{"formula": "ordered ThTe0.5S0.5", "sg": "P63/mmc, no. 194", "xc": "HSE06", "calculated energy gap [eV]": 0.00}
{"formula": "VCrO4", "sg": "P41, no. 76", "case": "couplings: orders-hse06, transition: Curie, tesla: 5", "xc": "classical Monte Carlo in a field (on HSE06's couplings and r²SCAN+U's moments)", "ΔS_max magnitude (0–5 T) [J/(kg K)]": 18.4, "maximum magnetocaloric entropy change per unit volume at 5 T [mJ/(cm³ K)]": 85}
{"formula": "Os4Ge3", "sg": "Pnma", "case": "no spin", "xc": "r2SCAN", "ρ [g/cm3]": 16.58, "cohesive energy E_c [eV per atom]": 6.02, "DOS(E_F) [per eV per atom]": 0.424}
{"formula": "Mn3CdS4", "sg": "P-43m, no. 215", "xc": "r2SCAN", "ρ [g/cm3]": 3.76, "energy relative to competing phases [meV atom⁻¹]": 13, "cohesive energy E_c [eV per atom]": 3.85}
{"formula": "Sb2SiS6", "sg": "P-1, no. 2", "xc": "r²SCAN+rVV10", "magnetic moment [Bohr magnetons per atom]": 0.00}
{"formula": "SnCuW2", "sg": "F-43m, no. 216", "xc": "r2SCAN", "formation energy [eV per atom]": 0.57}
{"formula": "Zn5AgC3", "sg": "P-3, no. 147", "xc": "r2SCAN", "atomic volume [Å3/atom]": 13.1}
{"formula": "ZrTiMn4", "sg": "F-43m", "case": "(110) surface", "xc": "PBEsol", "surface formation energy [J/m^2]": 2.98}
{"formula": "Ru2TiCrSrBa2KO12", "sg": "Cmme, no. 67", "xc": "r2SCAN", "ρ [g/cm3]": 6.08, "energy relative to competing phases [meV atom⁻¹]": 45, "cohesive energy E_c [eV per atom]": 5.48}
{"formula": "NiYCaF7", "sg": "P21, no. 4", "xc": "r²SCAN+U", "atomic volume [Å3/atom]": 12.8}
{"formula": "Ni2PdO4", "sg": "Cmmm", "xc": "r²SCAN+U", "calculated smallest direct gap [eV]": 2.11}
{"formula": "TaSn2YN4", "sg": "C2/m, no. 12", "xc": "r²SCAN+rVV10", "formation energy [eV per atom]": -0.79}
{"formula": "NiCo2", "sg": "P-3m1, no. 164", "case": "double counting: fixed, bands: pbesol, kelvin: 600", "xc": "PBEsol+DMFT at 600 K with a fixed double counting", "minimum of the magnetic-ion character at the VBM and at the CBM (DMFT, 0 if gapless or if the gap is set by a wide band) [%]": 0.00, "DMFT average long-lived local moment per Co atom [μB]": 1.22}
{"formula": "Mo9Si", "sg": "P21/c, no. 14", "xc": "r2SCAN", "atomic volume [Å3/atom]": 15.3}
{"formula": "Co8Mn4Ge3P", "sg": "Pm-3m, no. 221", "xc": "r2SCAN", "formation energy [eV per atom]": -0.30}
{"formula": "Ni5Sc3La2", "sg": "P21/m, no. 11", "case": "without spin polarization", "xc": "r2SCAN", "atomic volume [Å3/atom]": 18.4}
{"formula": "SnCF8", "sg": "P21/c", "xc": "r²SCAN+rVV10", "calculated smallest direct gap [eV]": 4.10}
{"formula": "TcLa2C2", "sg": "Pnma, no. 62", "xc": "r2SCAN", "bulk modulus [GPa]": 91}
{"formula": "SnCoTh", "sg": "P-62m, no. 189", "xc": "PBEsol", "bulk modulus [GPa]": 124}
{"formula": "CuAl2-type FeGe2", "xc": "r2SCAN", "bulk modulus [GPa]": 118}
{"formula": "Zr5P10O28F14 (20-1)", "sg": "C2/m, no. 12", "xc": "r²SCAN+rVV10", "remark": "perhaps lowered by a distortion", "surface formation energy [J/m^2]": 0.14}
{"formula": "MnAuSi2", "sg": "P4/mmm", "xc": "r2SCAN", "magnetic moment [Bohr magnetons per atom]": 0.01}
{"formula": "ScMnC2", "sg": "Amm2", "case": "double counting: fixed, bands: r2scan, kelvin: 600", "xc": "r²SCAN+DMFT at 600 K with a fixed double counting, paramagnetic", "band gap of the paramagnetic state from DMFT [eV]": 0.0, "largest screened local moment along one axis from paramagnetic DMFT [μB]": 0.90, "largest DMFT instantaneous local moment m_inst along the spin quantisation axis [μB]": 2.11}
{"formula": "B34O9S28", "sg": "P3, no. 143", "xc": "r²SCAN+rVV10", "shear elastic modulus [GPa]": 37, "Young's modulus E [GPa]": 92}